Within PBEsol, silver aluminum oxide (P6₃/mmc) (+1.5% (112̄0) biaxial strain) is found to have a static dielectric constant of 10.9.